DFT results

Task: estimate the PBE0-D3(BJ)//ωB97X-D3(BJ) result for the gas-phase dissociative electron attachment e⁻ + MnMe(CO)2 → Mn(CO)2 + CH3⁻ (remark: not checked against measurements).
Answer: thermodynamic threshold (T = 0 K) 2.12 eV

Q: What does ωB97M-V//ωB97X-D3(BJ) give for the gas-phase dissociative electron attachment e⁻ + WCp(CO)(NO) → W(CO)(NO) + Cp⁻ (remark: not checked against measurements; the double hybrid and the other functionals disagree; a ground state's spin is unsure)?
A: The thermodynamic threshold (T = 0 K) is 3.39 eV.